First-principles data

DFT-r2SCAN predicts that S substituting for Si at the coincidence interface of Si-terminated CoSi2(111) with bcc Ta(110) (area per solute 1.22 nm², surface cell ratio 5:8, relative rotation 24.7°, residual Ta strain 0.5% / -1.5%) (remark: not checked against measurements; an idealized interface, with no sites tried inside the Ta; the conductor would break within itself first) has a free-surface segregation energy from a substitutional site in bulk CoSi2 (negative if bound) (solute on the Ta fracture surface) of -3.14 eV. DFT-r2SCAN gives Cl substituting for Si at the coincidence interface of Si-terminated CoSi2(111) with Si-terminated 3C-SiC(111) (one solute atom per 1.10 nm², matched at 9:13 surface cells, rotated by 13.9°, SiC strained by 1.5% and 1.5%) (remark: not checked against measurements; an idealized interface, with no sites tried inside the SiC; includes a transfer of charge that parted faces wouldn't have) a ΔE_seg (substitutional site in bulk CoSi2 → SiC fracture surface, < 0 if bound) of -4.67 eV. DFT-r2SCAN predicts that Cl substituting for Si at the coincidence interface of Si-terminated CoSi2(111) with N-terminated WC-type TaN(0001) (one solute atom per 0.86 nm², matched at 7:12 surface cells, rotated by 10.9°, TaN strained by -2.2% and -2.2%) (remark: not checked against measurements; an idealized interface, with no sites tried inside the TaN; a lower structure may exist; the clean interface may be only metastable; the conductor would break within itself first; the fracture surfaces are metastable) has an E_FS^seg, bulk CoSi2 substitutional site to CoSi2 fracture surface (negative if bound) of -3.62 eV. DFT-r2SCAN gives Ti substituting for Si at the coincidence interface of Si-terminated CoSi2(111) with β-Si3N4(0001) (one solute atom per 0.49 nm², matched at 4:1 surface cells, rotated by 0°, Si3N4 strained by -1.2% and -1.2%) (remark: not checked against measurements; an idealized interface, with no sites tried inside the Si3N4; the fracture surfaces are metastable) an E_FS^seg, bulk CoSi2 substitutional site to CoSi2 fracture surface (negative if bound) of -0.32 eV.